compound & symmetry & case & method & formation energy [eV] \\
\hline
wurtzite ZnO & P63mc & neutral O vacancy, 36-atom cell, Zn-rich & MACE-MPA-0 (machine-learned potential) & 1.1 \\